Formula, System, Method, Remark, Result
"breaking of the Ge-Si bond in a cluster model of SiGe, Ge(OH)3-SiH3, on reaction with F⁻ in the aqueous phase", "microsolvated by 3 extra waters, 1 mol/L etchant, associative route", PBE0-D3(BJ)/SMD//B3LYP-D4, this method missed its lab check, "free energy of the pre-reaction complex with respect to the isolated reactants at 25 °C 19.0 kJ mol⁻¹; Gibbs free energy change at 25 °C from the separated reactants to transition state 1 (Ge-F bond-forming step) 40.8 kJ mol⁻¹; relative Gibbs energy of intermediate 1 (adduct, 25 °C, separated reactants = 0) 34.7 kJ mol⁻¹; ΔG(isolated reactants → transition state 2) for cleavage of the Ge–Si bond at 25 °C 138.1 kJ mol⁻¹; G(INT2) − G(separated reactants) at 25 °C (bond broken, new group on the center) 126.1 kJ mol⁻¹; Gibbs free energy change at 25 °C from the isolated reactants to the third transition state (transfer of hydrogen) 128.8 kJ mol⁻¹"
the aqueous cleavage of the Si-Si bond of Si(SiH3)2(OH)-SiH3 (a cluster model of silicon) by water, "3 further explicit waters, in pure water, associative path", ωB97M-V/C-PCM//B3LYP-D4, this method missed its lab check, "free energy of the pre-reaction complex with respect to the isolated reactants at 25 °C 14.8 kJ mol⁻¹; Gibbs activation energy ΔG‡ of TS1 measured from the separate reactants (2 H transfers with formation of the Si-O bond, 25 °C) 102.3 kJ mol⁻¹; relative Gibbs energy of the intermediate adduct (25 °C, separated reactants taken as zero) 104.2 kJ mol⁻¹; free energy of the second transition state (Si–Si bond breaking, 2 hydrogen transfers) with respect to the isolated reactants at 25 °C 115.5 kJ mol⁻¹; ΔG of the product complex vs. separated reactants (25 °C) -73.1 kJ mol⁻¹"
"Hf-N cleavage by F⁻(aq) in Hf(OH)3-NH2 (oxidized Hf nitride surface, cluster model)", "3 added explicit waters, c(etchant) = 1 mol/L, via initial addition of the new group to the metal", PBE0-D3(BJ)/SMD//B3LYP-D4, this method missed its lab check; includes the metal's uptake of water; the metal may hold too few waters, "free energy of the pre-reaction complex with respect to the isolated reactants at 25 °C -90.2 kJ mol⁻¹; Gibbs free energy change at 25 °C from the separated reactants to transition state 1 (Hf-F bond-forming step) -57.4 kJ mol⁻¹; free energy at 25 °C of the intermediate with the bond unbroken and a new non-aqua ligand on the metal centre, relative to the isolated reactants -124.7 kJ mol⁻¹; ΔG(isolated reactants → transition state 2) for cleavage of the Hf–N bond at 25 °C -82.7 kJ mol⁻¹; ΔG of the product complex vs. separated reactants (25 °C) -108.8 kJ mol⁻¹"
aqueous scission of the indium–nitrogen bond in In(OH)2(H2O)-NHIn(OH)2(H2O) (a molecular model for InN) by HF in the presence of H3O⁺, "3 additional explicit water molecules, 1 M preassociated etchant, incoming ligand binds to the metal first", PBE0-D3(BJ)/SMD//B3LYP-D4, "this method missed its lab check; includes the metal's uptake of water; the metal may hold too few waters; forms with a further bridge, which can be much lower, were left out", "free energy of the pre-reaction complex with respect to the isolated reactants at 25 °C -106.3 kJ mol⁻¹; Gibbs free energy change at 25 °C from the separated reactants to transition state 1 (In-F bond-forming step) -78.4 kJ mol⁻¹; free energy at 25 °C of the intermediate with the bond unbroken and a new non-aqua ligand on the metal centre, relative to the isolated reactants -108.5 kJ mol⁻¹; Gibbs free energy of TS2 (In–N bond cleavage with H transfer) relative to the separated reactants at 25 °C -43.8 kJ mol⁻¹; ΔG of the product complex vs. separated reactants (25 °C) -111.9 kJ mol⁻¹"
aqueous scission of the silicon–oxygen bond in Si(OH)2F-OSiH3 (a molecular model for SiO2) by H3PO4 in the presence of H3O⁺, "3 extra explicit H2O, [preassociated etchant] = 1 M, associative mechanism", ωB97M-V/C-PCM//B3LYP-D4, this method missed its lab check, "free energy of the pre-reaction complex with respect to the isolated reactants at 25 °C 30.6 kJ mol⁻¹; Gibbs free energy change at 25 °C from the separated reactants to transition state 1 (Si-O bond-forming step) 49.1 kJ mol⁻¹; relative Gibbs energy of intermediate 1 (adduct, 25 °C, separated reactants = 0) 26.5 kJ mol⁻¹; ΔG of the second intermediate vs. separated reactants (adduct, 25 °C) 67.1 kJ mol⁻¹; ΔG of the product complex vs. separated reactants (25 °C) 35.9 kJ mol⁻¹"
"breaking of the Si-N bond in a cluster model of SiCN, Si(OH)3-N(CH3)2, on reaction with F⁻ in the aqueous phase", "microsolvated by 3 extra waters, 1 mol/L etchant, associative route", ωB97M-V/SMD//B3LYP-D4, this method missed its lab check, "free energy of the pre-reaction complex with respect to the isolated reactants at 25 °C 17.5 kJ mol⁻¹; Gibbs free energy change at 25 °C from the separated reactants to transition state 1 (Si-F bond-forming step) 46.9 kJ mol⁻¹; relative Gibbs energy of the intermediate adduct (25 °C, separated reactants taken as zero) 1.9 kJ mol⁻¹; ΔG(isolated reactants → transition state 2) for cleavage of the Si–N bond at 25 °C 4.4 kJ mol⁻¹; ΔG of the product complex vs. separated reactants (25 °C) -15.4 kJ mol⁻¹"
Si–H bond-breaking step for Si(OSiH3)3-H + HF in aqueous solution (Si native oxide cluster model), "microsolvated by 3 extra waters, 1 mol/L etchant, associative route", ωB97M-V/C-PCM//B3LYP-D4, this method missed its lab check, "free energy of the pre-reaction complex with respect to the isolated reactants at 25 °C 37.9 kJ mol⁻¹; ΔG at 25 °C from the separated reactants to the first transition state (Si–F bond formation with hydrogen transfer) 70.6 kJ mol⁻¹; relative Gibbs energy of the intermediate adduct (25 °C, separated reactants taken as zero) 62.5 kJ mol⁻¹; relative Gibbs free energy of transition state 2 at 25 °C (Si–H bond cleavage plus 2 H transfers, separated reactants = 0) 91.8 kJ mol⁻¹; ΔG of the product complex vs. separated reactants (25 °C) -73.5 kJ mol⁻¹"
aqueous cleavage of the Si-Si bond of Si(OSiH3)(SiH3)(OH)-SiH3 (a cluster model of silicon with oxygen) by F⁻, "microsolvated by 3 extra waters, 1 mol/L etchant, associative route", DLPNO-CCSD(T)/CBS//B3LYP-D4 plus ωB97M-V/SMD solvation, this method missed its lab check, "free energy of the pre-reaction complex with respect to the isolated reactants at 25 °C 22.4 kJ mol⁻¹; Gibbs free energy change at 25 °C from the separated reactants to transition state 1 (Si-F bond-forming step) 55.1 kJ mol⁻¹; relative Gibbs energy of the intermediate adduct (25 °C, separated reactants taken as zero) 31.5 kJ mol⁻¹; G_TS2 − ΣG(isolated reactants) at 25 °C (cleavage of the Si–Si bond and transfer of H) 48.6 kJ mol⁻¹; ΔG of the product complex vs. separated reactants (25 °C) -81.9 kJ mol⁻¹"
aqueous scission of the silicon–oxygen bond in Si(OH)3-OSi(OH)3 (a molecular model for SiO2) by H3PO4 in the presence of H3O⁺, "3 extra explicit H2O, [preassociated etchant] = 1 M, associative mechanism", r2SCAN-D4/SMD//B3LYP-D4, this method missed its lab check, "free energy of the pre-reaction complex with respect to the isolated reactants at 25 °C 5.3 kJ mol⁻¹; ΔG at 25 °C from the separated reactants to the first transition state (Si–O bond formation with hydrogen transfer) 49.1 kJ mol⁻¹; relative Gibbs energy of the intermediate adduct (25 °C, separated reactants taken as zero) 25.3 kJ mol⁻¹; free energy of the second transition state (Si–O bond breaking and 2 hydrogen transfers) with respect to the isolated reactants at 25 °C 50.8 kJ mol⁻¹; ΔG of the product complex vs. separated reactants (25 °C) 17.8 kJ mol⁻¹"
aqueous cleavage of the Sn-O bond of Sn(OH)3-OSn(OH)3 (a cluster model of SnO2) by oxalic acid, "3 added explicit waters, c(etchant) = 1 mol/L, via initial addition of the new group to the metal", ωB97M-V/C-PCM//B3LYP-D4, "this method missed its lab check; includes the metal's uptake of water; the metal may hold too few waters; forms with a further bridge, which can be much lower, were left out", "free energy of the pre-reaction complex with respect to the isolated reactants at 25 °C -36.8 kJ mol⁻¹; ΔG at 25 °C from the separated reactants to the first transition state (Sn–O bond formation with hydrogen transfer) -30.7 kJ mol⁻¹; G_rel of the 1st intermediate (intact bond, new metal-bound group other than H2O, T = 25 °C, referenced to separated reactants) -84.1 kJ mol⁻¹; relative free energy of the second transition structure (H transfer) at 25 °C, with the sum of the isolated reactants set to zero -66.5 kJ mol⁻¹; Gibbs free energy of the second intermediate (bond intact, new non-water ligand on the metal) relative to the separated reactants at 25 °C -58.4 kJ mol⁻¹; Gibbs energy ΔG of transition state 3 (tin–oxygen bond formation) at 25 °C with respect to the reactants at infinite separation -55.2 kJ mol⁻¹"
the aqueous cleavage of the Hf-O bond of Hf(OH)3-OTi(OH)3 (a cluster model of doped or mixed HfO2) by F⁻, "3 further explicit waters, etchant at 1 mol/L, a path on which the metal first binds the new group", PBE0-D3(BJ)/SMD//B3LYP-D4, "this method missed its lab check; includes the metal's uptake of water; the metal may hold too few waters; forms with a further bridge, which can be much lower, were left out", "free energy of the pre-reaction complex with respect to the isolated reactants at 25 °C -44.2 kJ mol⁻¹; Gibbs free energy change at 25 °C from the separated reactants to transition state 1 (Hf-F bond-forming step) -2.1 kJ mol⁻¹; G_rel of the 1st intermediate (intact bond, new metal-bound group other than H2O, T = 25 °C, referenced to separated reactants) -62.4 kJ mol⁻¹; relative free energy of the second transition structure (H transfer) at 25 °C, with the sum of the isolated reactants set to zero -15.7 kJ mol⁻¹; Gibbs free energy of the second intermediate (bond intact, new non-water ligand on the metal) relative to the separated reactants at 25 °C -42.5 kJ mol⁻¹; Gibbs free energy of TS3 (Hf-O bond cleavage) relative to the separated reactants at 25 °C -7.3 kJ mol⁻¹"
aqueous cleavage of the Si-Cl bond of Si(OSiH3)2(OH)-Cl (a cluster model of SiO2 with leftover Cl) by water (helped by HF), "microsolvated by 3 extra waters, 1 mol/L etchant, associative route", PBE0-D3(BJ)/SMD//B3LYP-D4, this method missed its lab check, "free energy of the pre-reaction complex with respect to the isolated reactants at 25 °C 21.7 kJ mol⁻¹; ΔG at 25 °C from the separated reactants to the first transition state (Si–O bond formation with hydrogen transfer) 51.6 kJ mol⁻¹; relative Gibbs energy of the intermediate adduct (25 °C, separated reactants taken as zero) 39.2 kJ mol⁻¹; Gibbs free energy of TS2 (Si–Cl bond cleavage with H transfer) relative to the separated reactants at 25 °C 46.3 kJ mol⁻¹; ΔG of the product complex vs. separated reactants (25 °C) -18.7 kJ mol⁻¹"
aqueous cleavage of the Hf-O bond of Hf(OH)3-OTi(OH)3 (a cluster model of doped or mixed HfO2) by H3PO4, "3 added explicit waters, c(etchant) = 1 mol/L, via initial addition of the new group to the metal", PBE0-D3(BJ)/SMD//B3LYP-D4, "this method missed its lab check; includes the metal's uptake of water; the metal may hold too few waters; forms with a further bridge, which can be much lower, were left out", "free energy of the pre-reaction complex with respect to the isolated reactants at 25 °C -72.2 kJ mol⁻¹; Gibbs free energy change at 25 °C from the separated reactants to transition state 1 (Hf-O bond-forming step) -28.9 kJ mol⁻¹; G_rel of the 1st intermediate (intact bond, new metal-bound group other than H2O, T = 25 °C, referenced to separated reactants) -96.3 kJ mol⁻¹; TS2 free energy vs. free reactants (2 H transfers, 25 °C) -42.8 kJ mol⁻¹; Gibbs free energy of the second intermediate (bond intact, new non-water ligand on the metal) relative to the separated reactants at 25 °C -70.2 kJ mol⁻¹; Gibbs free energy of TS3 (Hf-O bond cleavage) relative to the separated reactants at 25 °C -24.2 kJ mol⁻¹"
"reaction in which HF, acting with the H3O⁺ cation, splits the Ti–O bond of Ti(OH)3–OSi(OH)3 (a cluster model of titanium silicate) in water", "3 additional explicit water molecules, 1 M preassociated etchant, incoming ligand binds to the metal first", r2SCAN-D4/SMD//B3LYP-D4, "this method missed its lab check; includes the metal's uptake of water; the metal may hold too few waters; forms with a further bridge, which can be much lower, were left out", "free energy of the pre-reaction complex with respect to the isolated reactants at 25 °C -15.3 kJ mol⁻¹; G_rel of the 1st intermediate (intact bond, new metal-bound group other than H2O, T = 25 °C, referenced to separated reactants) -45.9 kJ mol⁻¹; relative free energy of the second transition structure (H transfer) at 25 °C, with the sum of the isolated reactants set to zero -24.7 kJ mol⁻¹; Gibbs free energy of the second intermediate (bond intact, new non-water ligand on the metal) relative to the separated reactants at 25 °C -21.5 kJ mol⁻¹; Gibbs free energy of TS3 (Ti-O bond cleavage) relative to the separated reactants at 25 °C -14.0 kJ mol⁻¹; ΔG of the product complex vs. separated reactants (25 °C) -21.8 kJ mol⁻¹"
oxidation of the Si-Si bond in the silicon cluster model SiH(SiH3)(OH)-SiH3 by H2O2 in aqueous solution, "concerted oxidation with 3 additional explicit waters, etchant concentration 1 mol L⁻¹", PBE0-D3(BJ)/SMD//B3LYP-D4, this method missed its lab check, "free energy of the pre-reaction complex with respect to the isolated reactants at 25 °C 19.7 kJ mol⁻¹; Gibbs energy of the transition state relative to the separated reactants (2 Si-O bonds form, Si-Si breaks, O-O breaks and 2 H transfers, 25 °C) 95.0 kJ/mol; ΔG of the product complex vs. separated reactants (25 °C) -489.6 kJ mol⁻¹"
the aqueous cleavage of the Si-C bond of SiF3-CH3 (a cluster model of a low-k organosilicate) by water, "3 further explicit waters, in pure water, associative path", LC-ωPBE-D3(BJ)/SMD//B3LYP-D4, this method missed its lab check, "free energy of the pre-reaction complex with respect to the isolated reactants at 25 °C 23.5 kJ mol⁻¹; Gibbs free energy change at 25 °C from the separated reactants to transition state 1 (Si-O bond-forming step) 34.9 kJ mol⁻¹; relative Gibbs energy of the intermediate adduct (25 °C, separated reactants taken as zero) 29.8 kJ mol⁻¹; ΔG‡ of TS2 for Si–C cleavage with 2 H transfers at 25 °C, measured from the separated reactants 149.2 kJ mol⁻¹; ΔG of the product complex vs. separated reactants (25 °C) -55.9 kJ mol⁻¹"